| Formula | Space group | System | Theory | Frequency below which heat is carried (50%) [cm-1] | Frequency below which heat is carried (90%) [cm-1] |
|---|---|---|---|---|---|
| Ni3In | P63/mmc | 300 K | r²SCAN | 72 | 190 |
| Ca2In2S5 | P-3m1 | at 600 K | r²SCAN+rVV10 | 64 | 122 |
| YAsS4 | P-1 | at 300 K | r²SCAN+rVV10 | 35 | 103 |
| Th3Sb4 | I-43d | 300 K | r²SCAN+rVV10 | 45 | 89 |
| Ho3GaS6 | Cmc21 | 300 K | r²SCAN | 38 | 86 |
| HgZn2Se3 | Cc | 300 K | r²SCAN+rVV10 | 24 | 100 |
| sulvanite-type copper niobium selenide | - | 300 K | r²SCAN | 29 | 71 |
| MnFeOTe | P21/m | at 300 K | r²SCAN | 37 | 178 |